Computed values

[GGA-PBE] ZnCuRh4O8 (F-43m), (111) in-plane biaxial strain of -3.6%, no out-of-plane cell relaxation: average nearest-neighbor distance ⟨d_NN⟩ = 1.974 Å, minimum first-shell distance around Zn = 1.947 Å, maximum distance from Zn to its first-shell neighbors = 1.951 Å
[EAM (force field)] TiAl2 (Cmmm), -3.6% biaxial strain in the (001) plane: softest optical mode frequency at q = 0 (negative if unstable) = 189.9 cm-1
[PBEsol+U] CsVMo2O8 (P-3m1): largest atomic spin magnetic moment = 1.480 Bohr magnetons
[LDA] GeSe (germanium monoselenide), sheet, strained +1% along both in-plane axes: calculated minimum direct band gap = 0.931 eV
[PET-OMat-S (machine-learned potential)] Ti5Nb2N7 (C2/m): volume per atom = 10.0 A^3/atom
[r²SCAN+rVV10] Sr2TiNbO6 (P4/mmm) (remark: doubtful: it includes the strain energy of another functional's geometry): E_f = -3.40 eV per atom
[revPBE] Ta3VO10 (Pm): E_f = -2.64 eV per atom
[GGA-PBEsol] NbWS2Se2, sheet: density of states N(E) averaged over approximately E_F ± 0.2 eV = 0.527 states/eV per atom
[LDA] LiNi2S4 (Fd-3m): calculated bandgap = 0.00 eV
[r²SCAN] Sc2InN3 (P-3m1): directionally averaged hole effective mass (harmonic mean) = 0.417 mₑ
[LDA] NiAl5 (Amm2): density of states N(E) averaged over approximately E_F ± 0.2 eV = 0.438 states/eV per atom
[HSE06@PBE] anti-K2NiF4-type Ca4P2O, under +1.12% shear between [001] and [110]: calculated minimum direct band gap = 2.480 eV
[GGA-PBE] CoB (cobalt monoboride) (Pnma), uniaxially strained by +1% along [100] (remark: doubtful): density of states N(E) averaged over approximately E_F ± 0.2 eV = 0.201 states/eV per atom
[r²SCAN] ordered AgTa0.5Nb0.5O3 (R3): calculated bandgap = 1.95 eV
[SevenNet-l3i5 (machine-learned potential)] AlB3N4 (Imm2) (remark: doubtful: it includes the strain energy of another functional's geometry): E_f = -0.85 eV per atom
[r²SCAN0] Y2ScInN4 (C2/m): calculated bandgap = 2.95 eV
[PET-OMat-S+D3(BJ) (machine-learned potential)] ordered GaSe0.75S0.25 (R3m): single-crystal elastic constant C44 = 9.00 GPa, Poisson's ratio (Hill) = 0.252
[PET-OMat-S (machine-learned potential)] ordered SnS0.5Se0.5 (R-3m), (11-20) in-plane biaxial strain of -1.5%, no out-of-plane cell relaxation (remark: without LO-TO splitting): highest phonon wavenumber at q = 0 (without LO–TO splitting) = 178 cm-1
[RPBE+D3] ordered InP0.5As0.5 (Cm) (remark: doubtful: it includes the strain energy of another functional's geometry): E_f = -0.26 eV per atom
[r²SCAN+D3(BJ)] CuTe2I (P21/c): average electron effective mass = 0.76 mₑ
[rev-vdW-DF2] ordered BaZr0.5Ti0.5O3 (P4/mmm), P = 6 GPa: volume per atom = 13.6 A^3/atom
[AM05] NiZnO2 (P-4m2) (remark: not the ground state): density of states N(E) averaged over approximately E_F ± 0.4 eV = 0.803 states/eV per atom, largest atomic spin magnetic moment = 1.062 Bohr magnetons
[GGA-PBE] Hf4S3Te3Se2, sheet, +2% biaxial strain in its plane (remark: doubtful: the gap is so narrow that the bands may be crossed or inverted): calculated minimum direct band gap = 0.060 eV
[GGA-PBE] Ti2PtZn (P4mm): volume per atom = 15.8 A^3/atom
[GGA-PBEsol] ordered Sn0.25Ge0.75Se0.5Te0.5 (C2/m): cell parameter a = 13.70 Å, length of lattice vector b = 4.123 Å, c-axis lattice parameter = 7.143 Å, D_calc = 6.261 g/cc, average nearest-neighbor distance ⟨d_NN⟩ = 2.845 Å, β (conventional cell) = 99.78 °
[MACE-MPA-0 (machine-learned potential)] Ru4HgPb (P-6m2): single-crystal elastic constant C44 = 22.07 GPa
[AM05] Re2MoO9 (P-3m1): density of states N(E) averaged over approximately E_F ± 0.4 eV = 0.179 states/eV per atom
[PBE+D3(BJ)] ordered AlAs0.5P0.5 (P-6m2): calculated bandgap = 0.00 eV
[HSE06] LiAlS2 (P3m1): calculated bandgap = 2.66 eV
[WC] CaCo2O4 (Fd-3m): volume per atom = 10.6 A^3/atom
[PBEsol+D3] ordered Sn0.25Ge0.25Si0.5O2 (Cmm2), +1.6% (100) biaxial strain: calculated minimum direct band gap = 2.071 eV
[r²SCAN] V4GaS8 (F-43m), +2.4% uniaxial strain along [001]: total magnetic moment per atom = 0.39 Bohr magnetons per atom; vs expt.: unstrained V4GaS8 (F-43m): saturation moment per atom 0.062 μB